Simulation summary

When an O atom (of a hydroxyl; neighbours In at 2.14 Å (which has 6 O), In at 2.20 Å (5 O), In at 2.39 Å (6 O); H at 0.974 Å; 0.97 Å from the defect) at an O vacancy holding two H (charge +2; as one H on metal and a hydroxyl; the missing O was bonded to 2 In and 1 Ga; nearest metals Ga at 1.8 Å, In at 2.0 Å, In at 2.3 Å, In at 3.2 Å and In at 3.5 Å) in amorphous multicomponent oxide with In, Ga and Zn cations in a mole ratio of 10:1:1 is calculated with r2SCAN ΔSCF (remark: a learned potential made the glass; without the cell's charged background, about 0.2 eV higher per unit of positive charge), the core-level O 1s binding-energy shift (relative to its element's mean in the defect-free film) is 1.81 eV.
We ran LAK ΔSCF on r2SCAN geometries on an O atom (neighbours Ga at 1.85 Å (which has 3 O), Ga at 1.86 Å (4 O), Ga at 1.97 Å (5 O); 2.76 Å from the defect) at interstitial H (charge -1; as H on metal; nearest metals Ga at 1.6 Å, In at 2.3 Å, Ga at 3.0 Å, In at 3.1 Å and Ga at 3.2 Å) in amorphous InGaO_x (In/Ga = 1/5) (remark: not checked against measurements; a learned potential made the glass; usually not the lowest form at this charge; without the cell's charged background, about 0.2 eV higher per unit of positive charge) and found that its core-level O 1s binding-energy shift (relative to its element's mean in the defect-free film) is 0.19 eV.